[r2SCAN] BeSnSb2 in I-42d, (110) surface, 6.4 Å film: mean distance to the nearest neighbour = 2.506 Å, distance between the film's outermost nuclei = 5.006 Å, shortest distance between two atoms = 2.393 Å
[r2SCAN] (010)-oriented ordered In0.25Ga0.25Al0.5N surface in C2/m, 4.5-Å-thick slab: mean distance to the nearest neighbour = 2.028 Å, distance between the film's outermost nuclei = 3.397 Å, shortest distance between two atoms = 1.936 Å
[HSE06+D3] Hf3S4Se2 in P31m, ultrathin sheet, 2-layer: mean distance to the nearest neighbour = 2.561 Å, height between the outermost atoms = 9.221 Å, mean spacing of the layers = 6.208 Å
[r2SCAN] Ag-Cu compound AgCu7 in I4/mmm, (100) surface plane, 5.5-Å-thick slab: mean distance to the nearest neighbour = 2.498 Å, distance between the film's outermost nuclei = 3.926 Å, shortest distance between two atoms = 2.429 Å
[r2SCAN] ScNiP in Pnma, (001) surface, 3.5 Å film: mean distance to the nearest neighbour = 2.299 Å, distance between the film's outermost nuclei = 2.401 Å, shortest distance between two atoms = 2.139 Å
[r2SCAN] FeCuO3 (iron copper oxide) in R-3, (0001) surface plane, 4.5-Å-thick slab (remark: not the ground state): mean distance to the nearest neighbour = 1.852 Å, distance between the film's outermost nuclei = 3.005 Å, shortest distance between two atoms = 1.851 Å
[r2SCAN] Ag-Zn-In compound Ag3ZnIn3 in P63/mmc, (0001) surface plane, 11.1-Å-thick slab: mean distance to the nearest neighbour = 2.767 Å, distance between the film's outermost nuclei = 9.169 Å, shortest distance between two atoms = 2.699 Å
[r2SCAN] (110)-oriented ordered AgCl0.5Br0.5 surface in I-42d, 10.6-Å-thick slab: mean distance to the nearest neighbour = 2.557 Å, distance between the film's outermost nuclei = 8.702 Å, shortest distance between two atoms = 2.486 Å
[HSE06+D3] Sb6S3Se2Te4 in Cm, sheet, 2 layers: mean distance to the nearest neighbour = 2.796 Å, height between the outermost atoms = 17.41 Å, mean spacing of the layers = 10.06 Å
[HSE06] FeAsTe in P21/c, (010) surface, 6.0 Å film: mean distance to the nearest neighbour = 2.387 Å, distance between the film's outermost nuclei = 4.896 Å, shortest distance between two atoms = 2.288 Å
[r2SCAN] Li2CeN2 (lithium cerium nitride) in P-3m1, (10-11) surface plane, 10.7-Å-thick slab: mean distance to the nearest neighbour = 2.116 Å, distance between the film's outermost nuclei = 9.322 Å, shortest distance between two atoms = 2.050 Å
[PBEsol] Mn2Co3Si (manganese cobalt silicide) in Cmmm, (010) surface plane, 11.9-Å-thick slab: mean distance to the nearest neighbour = 2.360 Å, distance between the film's outermost nuclei = 10.11 Å, shortest distance between two atoms = 2.294 Å